Simulation summary

LaCu2GaSn (P4/nmm), (100) surface, 10.9 Å film by PBEsol+D3(BJ) -> mean density of states in a window of roughly ±0.2 eV centred on E_F 0.647 states/eV per atom